Compound	Case	Functional	Remark	Result
amorphous Ga-Zn-O with Ga:Zn = 2:1	H on metal at an O vacancy holding one H (charge -1; with two electrons trapped on metals)	HSE06 on r2SCAN geometries	such values missed their lab check, which had only other elements; a learned potential made the glass; some sites may ionize in a larger cell; some sites include a lasting rearrangement of the glass	average of abs(C_Q) for hydrogen-2 over the 11 sites where it is bound to 1 Ga and 1 Zn 0.076 MHz
amorphous In-Ga oxide (In:Ga = 1:5)	H on metal at an O vacancy holding two H (charge +2)	HSE06 on r2SCAN geometries	such values missed their lab check, which had only other elements; a learned potential made the glass; some sites include a lasting rearrangement of the glass	mean magnitude of the ²H quadrupolar coupling constant C_Q over 9 sites 0.070 MHz; unsigned quadrupolar coupling C_Q of the ²H nucleus, lowest value among 9 sites 0.041 MHz; upper end of the range of ²H C_Q magnitudes at 9 sites 0.083 MHz; standard deviation (1σ) of the magnitude of the ²H quadrupolar coupling constant C_Q over 9 sites 0.013 MHz